Compound	Symmetry	Case	Theory	Median free path (heat carriers) [nm]	Median speed (heat carriers) [km/s]	Median lifetime (heat carriers) [ps]
h-yttrium manganate	P63cm, hexagonal	T/K = 600	r2SCAN+U	36	3.9	9.9
YF3	P63/m	at 300 K	DFT-r2SCAN	21	3.0	6.7
CsSmMnSe3	Cmcm, orthorhombic	T/K = 300	r2SCAN+rVV10	12	1.4	9.1
perovskite dysprosium orthogallate	-	T/K = 600	DFT-r2SCAN	23	2.9	6.1
ordered Mg0.5Zn0.5Te	Pna21, orthorhombic	T/K = 300	r2SCAN+rVV10	290	1.8	140
MgCo2V2O8	C2/m, monoclinic	T/K = 600	r2SCAN+U	14	3.6	3.7
Zn2GaCr3Te8	R-3m	at 600 K	r2SCAN+rVV10	74	2.1	27
CaLa2Se4	I-42d, tetragonal	T/K = 300	r2SCAN+rVV10	13	2.1	5.4
SmCrS3	Pnma, orthorhombic	T/K = 600	DFT-r2SCAN	14	2.7	4.6
BaSr2S3	Immm, orthorhombic	T/K = 300	r2SCAN+rVV10	45	2.4	16
HfSe3 (hafnium triselenide)	P21/m, monoclinic	T/K = 300	r2SCAN+rVV10	40	1.9	18
Sr2AlRuO6	Fm-3m, cubic	T/K = 300	DFT-r2SCAN	7.1	3.6	2.6
CuGePS	R3m, rhombohedral	T/K = 600	DFT-r2SCAN	77	2.9	21
BiInSeS2	P21/m, monoclinic	T/K = 300	r2SCAN+rVV10	18	1.6	11
MnGeO3	C2/c	at 300 K	r2SCAN+U	34	3.0	10
Ho(SeO3)F	P21/c, monoclinic	T/K = 600	DFT-r2SCAN	11	2.3	3.8
LiNbO3-type manganese metastannate	-	T/K = 300	r2SCAN+U	84	3.4	19
Cu6TaNbS8	P-4m2, tetragonal	T/K = 600	DFT-r2SCAN	23	2.1	8.8
Rb2Zn3S4	Ibam, orthorhombic	T/K = 300	DFT-r2SCAN	15	1.9	7.8
Y3MnInS7	P63	at 600 K	DFT-r2SCAN	11	2.5	3.9
CuAlBr4 (cuprous aluminum tetrabromide)	P-42c, tetragonal	T/K = 300	r2SCAN+rVV10	15	1.5	8.9
GeAsTe3	P21/m, monoclinic	T/K = 300	r2SCAN+rVV10	7.4	1.5	4.9
Zn2SnSiN4	I-4	at 300 K	DFT-r2SCAN	280	3.9	62
Ga2Te3 (gallium sesquitelluride)	Cc, monoclinic	T/K = 600	r2SCAN+rVV10	33	1.7	18
ordered MoTe0.5Se1.5	P3m1, trigonal	T/K = 600	r2SCAN+rVV10	53	2.6	16
BaSrV4N8	P-31m	at 600 K	DFT-r2SCAN	15	3.0	5.5
SrMg2FeH8	P-3m1, trigonal	T/K = 300	DFT-r2SCAN	33	3.3	10
SrGeO3	C2/c	at 300 K	DFT-r2SCAN	5.8	2.4	2.4
colquiriite-type LiCaCrF6	-	T/K = 300	r2SCAN+U	18	3.0	5.2
BaLu2Te4	Pnma, orthorhombic	T/K = 600	r2SCAN+rVV10	16	1.6	8.6
corundum-type diindium trisulfide	-	T/K = 600	DFT-r2SCAN	23	2.3	8.0
Rh2O3	Pbcn	at 300 K	DFT-r2SCAN	130	3.8	28